Crystal & Space group & Theory & ω$_{p}$ [eV] & v$_{F}$,rms [×10⁵ m/s] & Resistivity–mean free path product (ρλ) [×10⁻¹⁶ Ω m²] & Lowest Drude plasma frequency [eV] & Largest principal value of ω$_{p}$ [eV] & Best-axis ρλ [×10⁻¹⁶ Ω m²] \\
\hline
SrAg$_{2}$InS$_{4}$ & I-42m & r²SCAN & 2.51 & 4.61 & 38.0 & 0.54 & 3.05 & 26.1 \\
La$_{2}$ScGa$_{2}$ & C2/m & r²SCAN & 1.47 & 1.93 & 47.3 & 1.23 & 1.77 & 32.9 \\
La$_{11}$Pd$_{4}$Ge$_{6}$ & C2/m & r²SCAN & 1.20 & 1.63 & 61.9 & 0.79 & 1.55 & 42.2 \\
Au$_{7}$In$_{2}$Ga$_{2}$ & C2/m & r²SCAN & 5.53 & 9.73 & 16.5 & 4.59 & 6.74 & 11.7 \\
Hf$_{2}$Ir$_{5}$Ge & Pbam & r²SCAN & 2.49 & 3.37 & 29.1 & 1.81 & 2.98 & 20.1 \\
Sr$_{3}$Zn$_{2}$Sn$_{3}$ & Cmcm & r²SCAN & 1.14 & 4.09 & 179 & 0.87 & 1.51 & 118 \\
Mg$_{2}$Ti$_{5}$C$_{3}$ & R-3m & r²SCAN & 3.31 & 3.76 & 18.0 & 1.45 & 3.93 & 13.1 \\
Hf$_{2}$TaAl & P4/mmm & r²SCAN & 4.46 & 4.09 & 10.7 & 2.89 & 5.07 & 8.51 \\
La2IrSn2 & C2/m & r²SCAN & 2.34 & 2.63 & 31.2 & 1.94 & 2.86 & 23.8 \\
La$_{2}$GeTe & Pmmn & r2SCAN+rVV10 & 0.77 & 3.08 & 276 & 0.63 & 0.85 & 236 \\
YZrCu$_{4}$ & P4/mmm & r²SCAN & 3.61 & 5.06 & 20.3 & 2.06 & 4.17 & 15.2 \\
TiNi$_{5}$Al$_{2}$ & I4/mmm & r²SCAN & 3.26 & 3.69 & 19.5 & 2.81 & 3.45 & 17.2 \\
TaRh$_{6}$Pt$_{5}$ & Cmmm & r²SCAN & 5.03 & 3.67 & 7.91 & 4.39 & 5.35 & 6.97 \\
Ni$_{2}$RhPt$_{3}$ & P4/mmm & r²SCAN & 6.68 & 4.88 & 6.27 & 5.69 & 7.13 & 5.48 \\
Ni$_{5}$Ga$_{2}$Sn & I4/mmm & r²SCAN & 4.34 & 4.40 & 12.7 & 4.15 & 4.70 & 12.1 \\
Ti$_{6}$NbZn & P4/mmm & r²SCAN & 2.64 & 1.99 & 15.1 & 2.57 & 2.67 & 14.7 \\